Computed values

[r²SCAN+rVV10] amorphous InGaZnO4 with 6.9 OH groups/nm², surface O atom (bonded to Ga and In, and to Al of the adsorbate; 1.2 Å below the adsorbate-free surface's top heavy atom) beside the adsorbed product of the step O-AlEt2* + H2O → O-AlEt(OH)* + C2H6 (earlier: AlEt3 monomer binds at O-H and loses Et as C2H6), surface coverage 0.86 nm⁻² (remark: one small patch, and a learned potential made the glass; the surface is metastable, as it has a lower form; the product may have lower forms): length of the O–Ga bond = 1.82 Å, length of the O–In bond = 2.12 Å, O–Al bond length to the adsorbate = 1.81 Å